Calculated properties

When gaseous SiF(OH)3 (name: fluorotrihydroxysilane) is calculated with G0W0@ωB97X-D3(BJ)//ωB97X-D3(BJ) (remark: not checked against measurements), the IE of occupied level 10, numbered from the top with degenerate levels merged is 20.4 eV, the IE of occupied level 11, numbered from the top with degenerate levels merged is 31.9 eV, the IE of occupied level 12, numbered from the top with degenerate levels merged is 32.7 eV and the IE of occupied level 13, numbered from the top with degenerate levels merged is 37.4 eV.
We ran rev-vdW-DF2 on an ordered monolayer of the thiol C12H10S (R-SH → RS* + ½ H2, R = biphenyl-4-yl) on pristine (111) facet of Ni (4.81 molecules per square nanometre, with 2 in the computational cell) and found that its average number of molecule–surface bonds is 3 per molecule and its mean d(S_mol–Ni_surf) is 2.17 angstrom.
We ran ωB97M-V/C-PCM//B3LYP-D4 on the aqueous cleavage of the Si-O bond of SiF3-OAl(OH)3⁻ (a cluster model of a silicate of Al) by HF (3 further explicit waters, etchant at 1 mol/L, an alternative to the lowest path found, associative path) (remark: this method missed its lab check; the metal has fewer neighbors than in many solids, so may react far more easily than its film; the metal may hold too few waters; forms with a further bridge, which can be much lower, were left out) and found that its ΔG‡ at 25 °C (maximum rise in G from the reactants or any prior minimum) is 37.1 kJ mol⁻¹.
We ran ωB97M-V//r2SCAN+rVV10 on the reaction Hf(Me2amd)2* + H(Me2amd)(g) → Hf(Me2amd)3* + H* (on O) (Me2amd = N,N'-dimethylacetamidinate) at a top Hf atom (originally bonded to 6 O) on bare monoclinic HfO2(-111) (1.31 nm² cell) (remark: not checked against measurements; a state may be metastable; crowded by its periodic images; the last uptake includes an O atom's return to its site) and found that its energy change on ligand uptake is -0.11 eV.
We ran LAK with a full core hole on r2SCAN geometries on an O atom (neighbours Zn at 1.93 Å (which has 3 O), Zn at 1.94 Å (4 O), Zn at 2.01 Å (4 O), Zn at 2.13 Å (4 O); 1.95 Å from the defect) at an O vacancy (charge +2; the missing O was bonded to 4 Zn; nearest metals Zn at 2.1 Å, Zn at 2.4 Å, Zn at 2.5 Å, Zn at 3.1 Å and Zn at 3.2 Å) in indium zinc oxide (amorphous, 1 In per 5 Zn) (convolved with a 1 eV broadening function, energies calibrated on the observed peak of ZnO) (remark: such values missed their lab check; a learned potential made the glass; includes a lasting rearrangement of the glass) and found that its O K-edge onset energy (σ = 0.25 Mb) is 531.97 eV, its centroid energy of the O K-edge absorption spectrum between 528 and 548 eV is 538.55 eV, its E_peak (O K-edge XAS, peak 1 of 2) is 533.6 eV and its E_peak (O K-edge XAS, 2nd of 2 peaks) is 544.5 eV.
When AuSn (P63/mmc) (NiAs-type structure, in shear on (10-10) along [-12-10], other stresses relaxed) is calculated with DFT (r2SCAN), the shear component of the Cauchy stress at an imposed shear strain of 1.4% is 0.24 GPa, the shear component of the Cauchy stress at an imposed shear strain of 3.5% is 0.56 GPa, the shear component of the Cauchy stress at an imposed shear strain of 7% is 0.97 GPa, the shear component of the Cauchy stress at an imposed shear strain of 10.5% is 1.49 GPa, the shear component of the Cauchy stress at an imposed shear strain of 14% is 2.03 GPa and the shear component of the Cauchy stress at an imposed shear strain of 17.5% is 2.50 GPa.
When Ge–Si bond oxidation by aqueous H₂O₂/NH₃ in the Ge(OH)₃-SiH₃ cluster model of SiGe (stepwise oxidation mechanism, with 3 additional explicit waters, etchant as a preformed complex at 1 M) is calculated with ωB97M-V/SMD//B3LYP-D4 (remark: this method missed its lab check), the electronic energy change on forming the reactant complex from the isolated reactants is -51.0 kJ mol⁻¹, the electronic energy of the first transition state (Si-O bond formation) relative to the separated reactants is -35.6 kJ mol⁻¹, the electronic energy of the first intermediate relative to the separated reactants (with the bond whole) is -43.3 kJ/mol, the electronic energy of the second intermediate relative to the separated reactants (with the bond broken and nothing in its place) is -102.9 kJ/mol, the electronic energy of the third transition state relative to the separated reactants (Ge-O forms, O-O breaks and 2 H transfers) is -30.3 kJ/mol and the ΔEel(separated reactants → product complex) is -515.6 kJ mol⁻¹.
When Co_In in bixbyite indium oxide (Ia3̄) (S₆-symmetric In site, q = +1, 1 unpaired electron(s), no free-carrier scattering) is calculated with PBEsol (partly with r2SCAN force constants) + T-matrix and Boltzmann transport (remark: the same calculation in r2SCAN missed its lab check on dopants that give free carriers; the defect's scattering is probably a little low; leaves out scattering by the defect's spin or reorientation; the change in the bonds probably reaches beyond the atoms calculated; sensitive to a small gap between the defect's levels), the κph (T = 300 K, n_def = 1 × 10¹⁷ cm⁻³) is 12.8 W/(m K), the lattice thermal conductivity (LTC) with 1 × 10^18 defects/cm^3 at T = 300 K is 12.8 W/(m K), the lattice thermal conductivity at 300 K for a defect concentration of 1 × 10¹⁹ cm⁻³ is 12.7 W/(m K), the phonon thermal conductivity at 300 K and a defect density of 1 × 10²⁰ cm⁻³ is 12.0 W/(m K) and the kL (300 K, defect conc. 1e21 cm⁻³) is 9.05 W/(m K).
When the Au_Si–Al_Si center in diamond cubic silicon (charge 0, spin 1, about C3v symmetry, nucleus: Si with 4 Si at 2.36 to 2.37 Å, 5.78 Å from the atom with the most spin, mean of 3 alike) is calculated with DD-PBE0 on HSE06 geometries (remark: the ground state is unsure), the atomic spin population (Voronoi partitioning) is 0.020 electrons.
When Y on Zr's site next to a vacancy of O in monoclinic ZrO2 (P21/c) (in its lowest form at each charge) is calculated with DFT (r2SCAN) (remark: the supercell may bias an open shell's anisotropy; not checked against measurements), the biaxial strain coefficient of the formation energy, (001) plane, tensile strain positive, charge state q = 0 is -46 meV/% and the ∂E_form/∂ε for [100] uniaxial loading with free lateral relaxation, tensile strain positive, charge 0 is -32 meV/%.
We ran RPBE//rev-vdW-DF2 on the reaction CH₂NC* → CH₂* + CN* on Si/Ti-terminated C54-TiSi₂(131) (axes a < b < c) and found that its activation barrier relative to the adsorbed reactant is 1.20 eV.
We ran r2SCAN-D4//ωB97X-D3(BJ) on the gas-phase reaction MoO2(acac)2 + SiH3NHSiH3 → MoO2(N(SiH3)2)(acac) + Hacac (second reactant: a molecular model of an imide bridge; surface modeled: silicon nitride; Hacac: acetylacetone (enol), acac: acetylacetonate) (remark: not checked against measurements) and found that its enthalpy of reaction at 298 K is 49.5 kJ mol⁻¹.